Simulation summary

r²SCAN predicts that Al6NbO9W2 (P-3) (spin-restricted) has a ρ_calc of 7.03 g/cc, a cohesion energy of 6.48 eV atom⁻¹ and a total density of states (TDOS) at EF of 0.143 per eV per atom.

r²SCAN gives IrNiPdRuYZn (Cm) a ρ_calc of 11.04 g/cc, an energy above the convex hull of competing phases of 70 meV per atom, a cohesion energy of 5.10 eV atom⁻¹ and a total density of states (TDOS) at EF of 0.56 per eV per atom.

r²SCAN predicts that AlCa2O6V (Cc) has a ρ_calc of 4.06 g/cc, an energy above the convex hull of competing phases of 55 meV per atom and a cohesion energy of 6.05 eV atom⁻¹.

r²SCAN predicts that Cu5Zr3 (P21) has a ρ_calc of 7.78 g/cc, an energy above the convex hull of competing phases of 45 meV per atom, a cohesion energy of 4.71 eV atom⁻¹ and a total density of states (TDOS) at EF of 0.66 per eV per atom.

r2SCAN+U gives Ba3Mn2O12Ta2 (Pn-3m) a ρ_calc of 7.29 g/cc and an energy above the convex hull of competing phases of 114 meV per atom.

r²SCAN gives CoGa2Mn2 (I4/mmm) a ρ_calc of 7.71 g/cc, an energy above the convex hull of competing phases of 98 meV per atom, a cohesion energy of 3.52 eV atom⁻¹ and a total density of states (TDOS) at EF of 0.28 per eV per atom.

r2SCAN+rVV10 predicts that FeInIrS5 (C2/m) has a ρ_calc of 5.43 g/cc, an energy above the convex hull of competing phases of 127 meV per atom, a cohesion energy of 4.31 eV atom⁻¹ and a total density of states (TDOS) at EF of 0.27 per eV per atom.

r²SCAN predicts that BI7Si (R3) has a ρ_calc of 3.73 g/cc, an energy above the convex hull of competing phases of 8 meV per atom and a cohesion energy of 2.46 eV atom⁻¹.